At the rev-vdW-DF2 level, ZrPdSe4 (P2/m, monoclinic) (+2.4% uniaxial strain along [001], other dimensions held) shows a mean distance to the nearest neighbour of 2.602 Å, a shortest distance from Se to its first shell of neighbours of 2.560 Å and a longest distance from Se to its first shell of neighbours of 2.700 Å.